* vanadium arsenide (VAs) in P-6m2: r²SCAN absorption of a small sphere in water (400 to 700 nm) 15 μm²/μm³, absorption of a small sphere in water (700 to 1350 nm) 4.6 μm²/μm³
* Ba2Ca6Rh in Fm-3m: r²SCAN absorption of a small sphere in water (400 to 700 nm) 46 μm²/μm³, absorption of a small sphere in water (700 to 1350 nm) 11 μm²/μm³